Calculated properties

O4OsRb2 (C2/m) by PBE -> formation energy -1.40 eV/atom
NbRuTi2 (P4/nmm) by r2SCAN -> formation energy -0.39 eV/atom